Calculated properties

β-GaS, sheet, number of layers: 3 by PBE+D3(BJ) -> energy of cleavage 0.29 J/m²
tetragonal Hf2Si2PI in No. 99, neutral hafnium vacancy (next to 4 I and 4 Si), 24-atom simulation cell by DFT (PBEsol) -> mean radial displacement of the defect's first coordination shell (positive outward) -0.046 Å, maximum host-atom displacement 0.169 Å
hexagonal ReTiSi(10-10) surface in No. 189, 13.7 Å thick by DFT (r2SCAN) -> work function φ 4.55 eV
monoclinic Sb4SSe2Te3 in No. 8, sheet, 1-layer by r2SCAN+D3(BJ) -> ΔHf -0.16 eV/atom